Within PBEsol, Cd2Ca3As4 (C2/m, #12) is found to have a lowest ω_opt(Γ) (< 0 if imaginary) of 61.66 cm^-1.
Within PET-OMat-S+D3(BJ) (machine-learned potential), Hf4TiS6Se4 (P3m1) is found to have a lowest ω_opt(Γ) (< 0 if imaginary) of 15.80 cm^-1.
CsRbNa2Ti2O6 (Amm2) (+3.6% uniaxial strain along [100]) was studied in r²SCAN, where its lowest ω_opt(Γ) (< 0 if imaginary) equals 45.97 cm^-1, its mean high-frequency relative permittivity equals 3.317 and its long-wavelength refractive index n∞ averaged over polarisation directions equals 1.821.
AuK4RbP2 (R-3m, #166) was studied in LDA, where its lowest ω_opt(Γ) (< 0 if imaginary) equals 45.75 cm^-1.